DFT results

| compound | space group | functional | bulk modulus B_0 [GPa] |
|---|---|---|---|
| ordered Hg0.375Zn0.625S | P3m1, no. 156 | MACE-MPA-0 (machine-learned potential) | 60 |
| Y2ScInN4 | Pmmm | PBE | 162 |
| LiYSeTe | P3m1, no. 156 | PBEsol | 40 |
| HfVCN | R3m, no. 160 | MACE-MPA-0 (machine-learned potential) | 245 |